Simulation summary

monoclinic AuAgB2O4 [No. 5] by HSE06+D3 -> mean bond length at the Ag site for 2-fold coordination 2.201 Å, mean bond length at the Au site for 2-fold coordination 2.052 Å
CaAgAuGeS2Se2 [C2] by HSE06 -> mean bond length at the Ag site for 2-fold coordination 2.531 Å
monoclinic BiAg2O3 [No. 7] by PBEsol -> mean bond length at the Ag site for 2-fold coordination 2.149 Å
monoclinic Ag3Na9Sb4O16 [No. 3] by HSE06 -> mean bond length at the Ag site for 2-fold coordination 2.215 Å, mean bond length at the Na site for 2-fold coordination 2.319 Å